Calculated properties

formula  space group  case  method  remark  calculated minimum direct energy gap [eV]
trigonal NaScS2  P-3m1  -  HSE12  -  4.029
anticotunnite Li2O  -  -1.2% biaxial strain in the (001) plane  PBE0  -  8.387
rhombohedral Al5AsSb4  R3m  -  HSEsol+SOC  -  0.804
monoclinic CsI2  C2/m  -  GLLB-SC  -  2.796
monoclinic K4H2ClBr  P2/m  -3% biaxial strain in the (001) plane  DD-RSH-CAM  -  6.742
tetragonal SnGe13  I-4m2  -  r²SCAN  doubtful: the gap is so narrow that the bands may be crossed or inverted  0.068
GaAlBiSb  Cc  +1.5% shear strain between [001] and [010]  r²SCAN  -  0.175
monoclinic CaZrHf2O7  C2  +2% biaxial strain in the (001) plane  revM06  -  7.743